We ran rev-vdW-DF2 on an ordered monolayer of the phosphonic acid C7H9O3P (R-PO(OH)2 → RPO3H* + ½ H2, R = benzyl) on bare RuAl(110) (3.19 molecules per nm², 2 per cell) (remark: not checked against measurements; r2SCAN+rVV10's magnetism here may be an artefact) and found that its monolayer formation energy per molecule from the uncoated substrate and the vapor (negative values favorable) is -2.38 eV, its area-normalised energy of reaction between the uncoated substrate and the vapour (negative when exothermic) is -7.6 eV/nm² and its bare-substrate work function is 4.96 eV.